DFT results

reactant complex of the gas-phase addition MoO2(acac)2 + BCl3 → MoO(BCl2O)(acac)2Cl, singlet; acac: acetylacetonate / ωB97X-V / Σq_Hirshfeld (atoms of reactant 1) 0.46 e
rutile tin dioxide, defect pair of an Al dopant on a Sn site and an In dopant on a Sn site, charge -1, spin 1/2, about Cs symmetry, nucleus: Sn with 6 O at 2.01 to 2.18 Å, 2.18 Å from the atom with the most spin / r²SCAN on HSE06 geometries / local spin population from Voronoi analysis -0.007 electrons
Ti(CH$_{3}$)Cl$_{3}$* → TiCl$_{3}$* + CH$_{3}$* on silicon-terminated C54-TiSi$_{2}$(111) with 10.3 preadsorbed Cl/nm², 1.36 nm² of surface per periodic cell / harmonic transition-state theory on optB88-vdW//rev-vdW-DF2 (remark: the same calculation in rev-vdW-DF2 missed its lab check on clean surfaces' barriers; the layer has a lower arrangement that the search missed; the surface itself rearranges; counts from the reactant's rearranged layer; may include a further rebuilding of the surface; may be too fast, as any rise to the separated fragments isn't counted) / log10 γ (reaction probability per gas-phase collision with the surface, no blocking by the layer, 300 °C) -9.8
first transition state in the aqueous cleavage of the W-N bond of WO2(OH)-NHWO2OH (a cluster model of the oxidised surface of a nitride of W) by HO2⁻ (keeping its O-O bond), 3 further explicit waters, etchant at 1 mol/L, a path on which the metal first binds the new group; at this point: W-O forms / ωB97M-V/SMD//B3LYP-D4 / Wiberg index of the scissile W–N bond to the leaving group 0.68 / intrinsic atomic orbital (IAO) charge on the W center 2.02 e / leaving N atom charge (IAO) -0.97 e / W-O Wiberg bond order (forming bond) 0.06
aqueous cleavage of the Ge-Ge bond of GeH3-GeH3 (a cluster model of germanium) by water (helped by H3PO4), direct reaction in 1 M etchant without forming an adduct, 3 extra explicit solvent waters / B3LYP-D4/C-PCM (remark: this method missed its lab check; ωB97M-V's barriers for Ge and SiGe are far above those from measured etch rates) / G(top) − G(bottom) at 25 °C for the two points that set the ωB97M-V barrier 182.8 kJ/mol
In-Zn-O in the amorphous phase (In:Zn at. ratio 1:5), O atom (of a hydroxyl; neighbours Zn at 1.98 Å (which has 4 O), Zn at 2.00 Å (4 O), Zn at 2.13 Å (4 O); H at 0.968 Å; 0.97 Å from the defect) at interstitial H (charge +1; as a hydroxyl; nearest metals Zn at 2.5 Å, Zn at 2.5 Å, Zn at 2.6 Å, Zn at 2.7 Å and Zn at 2.8 Å) / r²SCAN with a full core hole (remark: such values missed their lab check; a learned potential made the glass; includes a lasting rearrangement of the glass) / shift in the O K-edge absorption threshold with respect to the same atom without the defect 1.11 eV / O K-edge XAS centroid shift vs. the same atom in the defect-free structure 1.11 eV
single Cd atom on Se-deficient freestanding monolayer 1T-HfSe$_{2}$, one Se atom removed from the top surface, transition-state structure for through-plane migration across the sheet / r²SCAN+rVV10 (remark: the spin state depends on the k-mesh) / Cd magnetic moment (Hirshfeld) 0.04 Bohr magnetons / N↑ − N↓ 2 Bohr magnetons
monoclinic hafnium oxide (No. 14), Co dopant on a Hf site, defect conc. 1E20/cm3, q = -2, 3 unpaired e⁻, directional avg., excl. free-carrier scattering / PBEsol (partly with r²SCAN force constants) + T-matrix and Boltzmann transport (remark: the same calculation in r2SCAN missed its lab check on dopants that give free carriers; the defect's scattering is probably a little low; leaves out scattering by the defect's spin or reorientation; the host's anharmonic force constants fit less well than usual) / κ$_{L}$ at 200 K 16.5 W m⁻¹ K⁻¹ / κ$_{L}$ at 400 K 8.42 W m⁻¹ K⁻¹ / κ$_{L}$ at 600 K 5.85 W m⁻¹ K⁻¹
surface reaction Si$_{3}$H$_{8}$(ads) → SiH$_{3}$SiHSiH$_{3}$(ads) + H(ads) on Co/Si-terminated CoSi(100) initially covered with CH$_{2}$CHCH$_{2}$ at 3.4 per nm², 1.17 nm² of surface per periodic cell / RPBE//rev-vdW-DF2 (remark: the layer rearranges into a higher form than its reference, and a lower one may exist; it may split as it lands; the reactant is unbound in this method, so this means little) / activation energy from the adsorbed reactant 0.44 eV
α-cristobalite SiO2(101) with 4.9 single silanols per nm², band of the Si-O stretch of OH bonded to Si (mixed with the motion of the slab's own bonds; one mode per cell) at the reacting site after the step O-Hf(OMe)3* + H2S → O-Hf(OMe)2(SH)* + MeOH (earlier: Hf(OMe)4 monomer binds at O-H and loses OMe as MeOH), 1.6 nm² cell / r²SCAN+rVV10 (remark: such values missed their lab check in r2SCAN+rVV10; the product may have lower forms) / vibrational frequency in the harmonic approximation 943 cm-1 / harmonic band position after H → D exchange 918 cm-1
tetragonal germanium dioxide, defect pair of a Si dopant on a Ge site and an O vacancy defect, charge +1, spin 1/2, about C2v symmetry, nucleus: O with 3 Ge at 1.88 to 1.90 Å, 1.9 Å from the atom with the most spin, mean of 4 alike / HSE (remark: this charge is never the stable one) / N$_{p}$↑ − N$_{p}$↓ in the atom's PAW sphere 0.024 electrons
the reaction HCOOH* → CHOH* + O* on Rh(211) precovered with 5.6 Cl per nm², 1.07 nm² cell / optB88-vdW//rev-vdW-DF2 (remark: not checked against measurements) / energy of reaction with all species adsorbed separately 0.88 eV